Simulation summary

* β-Si3N4(0001) at surface densities of 6.0 F nm⁻² and 6.0 NH nm⁻², etch step (*N)2(*NH)SiF + HF(g) → (*N)2SiF2···*NH2 (HF adding across the Si-N back bond (to *NH)), A_cell = 1.50 nm²: r2SCAN+rVV10 bond length d_Si–F in the product for the bond formed in the reaction 1.66 angstrom, bond length d_N–H in the product for the bond formed in the reaction 1.02 angstrom